Formula & Space group & Method & Remark & HgReO$_{3}$–HgMnO$_{3}$ mixing energy (Pm$\bar{3}$m endmembers as reference) [meV per atom] \\
\hline
Hg$_{2}$MnReO$_{6}$ & Fm$\bar{3}$m & SevenNet-0 (machine-learned potential) & not the ground state; doubtful: the cell and its end members may not have kept one structure & -192.6 \\